The (001) surface of ZrTiO4 (P2/c) (7.6 Å film) was studied in DFT (PBEsol), where its ionization potential equals 6.2 eV.